Calculated properties

Compound	Symmetry	Method	Remark	Result
SbSiTe3	R-3, #148	r²SCAN+D3(BJ)	-	hole mass (harmonic mean over directions) 0.687 m_e
Ag2MgSe4Ti	I-4, #82	r²SCAN	-	hole mass (harmonic mean over directions) 1.000 m_e; shear modulus (Hill average) 10.85 GPa; Young's modulus (Hill average) 30.43 GPa; elastic constant C11 63.75 GPa; elastic constant C12 46.23 GPa
NaLi2Ba3SbBi2	Amm2	WC	-	hole mass (harmonic mean over directions) 0.159 m_e; energy of mixing from Na3Ba3SbBi2 and Li3Ba3SbBi2 in the P-62m structure -1.014 meV/atom
BaBi4O12Sr	C2/m, #12	GGA-PBEsol	doubtful	hole mass (harmonic mean over directions) 3.913 m_e